indium gallium aluminum phosphide InGa2Al2P5 (I-4m2, #119) by r²SCAN → lowest Γ-point phonon frequency excluding acoustic modes (imaginary reported as negative) 69.50 1/cm
NbSiBi (P4/nmm, #129) by r²SCAN → average DOS within approximately ±0.2 eV of the Fermi level 0.267 states/eV per atom
KAsTe2 (R3m, #160) by TPSS → heat of formation -0.42 eV per atom
barium calcium selenide BaCaSe2 (P4/mmm, #123) by PBEsol → Hill shear modulus 26.31 GPa, E_Hill 66.00 GPa, maximum phonon frequency at Γ (simulation cell) 164.7 1/cm, enthalpy of mixing ΔH_mix from the Fm-3m end members BaSe and CaSe 102.2 meV atom⁻¹, VRH Poisson's ratio 0.254, polycrystalline P-wave velocity 4.207 km/s
Cs2PtF4Cl2 (I4/mmm, #139) by r²SCAN+SOC → mean atomic volume 23.0 Å³/atom
cesium rubidium oxide CsRb3O4 (C2, #5) by PBEsol → Hill shear modulus 11.40 GPa, E_Hill 30.44 GPa, maximum phonon frequency at Γ (simulation cell) 837.8 1/cm, enthalpy of mixing ΔH_mix from the Cmce end members CsO and RbO 3.192 meV atom⁻¹, VRH Poisson's ratio 0.336, polycrystalline P-wave velocity 3.316 km/s
Co-Cu-Sn compound CoCuSn2 (P-3m1, #164) by HSE06 → lowest Γ-point phonon frequency excluding acoustic modes (imaginary reported as negative) 132.4 1/cm
Au8SeF6 (R-3, #148) by PBEsol → average DOS within approximately ±0.4 eV of the Fermi level 0.324 states/eV per atom, elastic modulus C11 67.26 GPa, elastic modulus C12 64.54 GPa, elastic modulus C13 83.75 GPa, elastic modulus C33 133.4 GPa, elastic modulus C44 11.09 GPa